{"formula": "SiHN(CH3)2(a) → SiN(CH3)2(a) + H(a) on the Mo(110) facet", "xc": "rev-vdW-DF2", "Si-H separation at the saddle point for the dissociating bond [angstrom]": 1.83, "transition-state imaginary-mode wavenumber with immobile slab atoms, sign dropped [cm^-1]": 191, "Q_ads^TS (Bader, net) [e]": -0.35, "zero-point energy correction to the forward activation energy [eV]": -0.05}
{"formula": "reaction SiH3OCH(CH2N(CH3)2)(CH3)* → SiH2OCH(CH2N(CH3)2)(CH3)* + H* on Ni/Si-terminated NiSi(010) (axes b < a < c)", "xc": "rev-vdW-DF2", "remark": "it probably has a faster way to split", "Si-H separation at the saddle point for the dissociating bond [angstrom]": 2.06, "transition-state imaginary-mode wavenumber with immobile slab atoms, sign dropped [cm^-1]": 369, "Q_ads^TS (Bader, net) [e]": -0.27, "zero-point energy correction to the forward activation energy [eV]": -0.04}